DFT results

Within r²SCAN, a (0 0 1)-oriented AsSc₂ surface (P4/nmm, tetragonal) (t_film = 14.8 Å) is found to have a workfunction of 2.51 eV.